First-principles data

Formula & Space group & Method & Result & observed \\
\hline
O$_{4}$PuRb$_{2}$ & I4/mmm & r2SCAN+U & net magnetic moment μ 0.00 μB/atom & - \\
Bi$_{4}$U$_{3}$ & I-43d & r2SCAN+rVV10 & formation energy per atom -0.30 eV atom⁻¹ & formation enthalpy = -267 kJ/mol (298 K) \\
C$_{15}$Os$_{5}$Tb$_{12}$ & P-62m & r²SCAN & bulk modulus (K) 127 GPa & - \\
Co$_{2}$Hf$_{2}$Si$_{3}$Ti & Cmcm & r²SCAN & average Hf Bader charge 1.52 e; average Ti Bader charge 1.29 e; average Co Bader charge -0.85 e; average Si Bader charge -0.88 e & - \\
Y5Au4Ga & P4/mmm & r²SCAN & V$_{zz}$(Ga) -1.79 ×10²¹ V/m²; quadrupole asymmetry parameter for gallium 0.00; Ga quadrupolar coupling constant C$_{Q}$ (absolute value) 7.38 MHz; highest zero-field quadrupole resonance frequency of the Ga nuclei 3.69 MHz & - \\
Y2Pd4Zn3 & Cmce & r²SCAN & Re ε$_{r}$ at 633 nm wavelength -5.5; imaginary part of the dielectric function at 633 nm 16 & - \\
As$_{2}$BiLiO$_{7}$ & C2 & r2SCAN shifted to the HSE06 gap & refractive index in the long-wavelength limit 1.92; clamped-ion dielectric permittivity ε(∞) 3.67; RI at 589 nm 1.96; long-wavelength birefringence 0.040; Δn at 589 nm 0.043; Abbe value 29 & - \\
GeRuSr & P4/nmm & r2SCAN+rVV10 & mean Bader basin volume V$_{Bader}$ of Sr 21.7 Å3; mean Bader basin volume V$_{Bader}$ of Ru 19.9 Å3; mean Bader basin volume V$_{Bader}$ of Ge 26.7 Å3 & - \\